[rev-vdW-DF2] reaction H2* + Cl* → HCl* + H* on Mo(321) precovered with 7.2 Cl per nm², 1.11 nm² of surface per periodic cell (remark: not checked against measurements): reaction energy E_rxn, non-interacting separate adsorbates = 1.08 eV
[r2SCAN+rVV10] a shorted capacitor of polar (Pca21) Hf0.5Zr0.5O2 (001) between Si-ended CoSi2(001) electrodes, 8 cation planes thick, ordered alloy, fluorite-type CoSi2 strained to fit the film, abrupt single-domain model, polarization counted from cubic fluorite, with 1/2 O added and 1/2 H added for each outermost cation at its top interface, polarized toward the top interface, planes counted from the interface that the polarization points away from (remark: not checked against measurements; the electrode is strained by up to 5.1%; an electrode reconstructed): local cation–anion polar displacement normal to the interface at cation plane 8 = 0.24 Å